KCdI3 [Pnma] by HSE06 => energy of formation -1.1 eV per atom
K2Pb2Ge2O7 [P-3] by r2SCAN => energy of formation -1.8 eV per atom
Nb15O64SnSr24 [R3m] by r2SCAN => energy of formation -3.1 eV per atom
L10 NiPt by r2SCAN => energy of formation -0.1 eV per atom [measured: Pt0.5Ni0.5 (alloy, Fm-3m): formation enthalpy = -9.264 kJ/mol (298 K, solid solution, from solid Pt and Ni)]
AlKTe2 [C2/c] by r2SCAN+rVV10 => energy of formation -0.9 eV per atom
AsS6Sb3 [R3m] by r2SCAN+rVV10 => energy of formation -0.2 eV per atom
Al2Li3Ni4 [P-3m1] by r2SCAN => energy of formation -0.3 eV per atom
SrCa(CO3)2 [Pmc21] by r2SCAN+rVV10 => energy of formation -2.5 eV per atom
AlMnPt [P63/mmc] by r2SCAN => energy of formation -0.8 eV per atom
BeFe2Ti3 [P4/mmm] by r2SCAN => energy of formation -0.2 eV per atom
Ba4InO8Ta [Cmmm] by r2SCAN => energy of formation -3.0 eV per atom
SbSe3Y [Pnma] by HSE06+D3 => energy of formation -1.2 eV per atom
Sr12Bi12O32(SO4) [P1], no spin by r2SCAN => energy of formation -2.0 eV per atom
Ba2Mg3Si4 [C2/m] by r2SCAN => energy of formation -0.4 eV per atom
MgO6Ti2Zn [R3] by HSE06 => energy of formation -2.8 eV per atom
Ca5N6Ti2 [C2/c] by HSE06 => energy of formation -1.2 eV per atom